formula & space group & system & theory & γ$_{surf}$ [J m-2] \\
\hline
TaInS$_2$ & P$\bar{6}$m2 & (11$\bar{2}$0) face, t$_{film}$ = 5.0 Å & PET-MAD-S 1.6 (machine-learned potential) & 1.13 \\
V$_2$CAs & P6$_3$/mmc & (11$\bar{2}$0) face, t$_{film}$ = 7.7 Å & SevenNet-0 (machine-learned potential) & 1.96 \\
TiS & P$\bar{6}$m2 & (11$\bar{2}$0) face, t$_{film}$ = 6.5 Å & DFT (PBE) & 1.59 \\
ordered Ge$_{0.5}$Si$_{0.5}$O$_2$ & P2$_1$ & (001) face, t$_{film}$ = 7.1 Å & SevenNet-0 (machine-learned potential) & 1.44 \\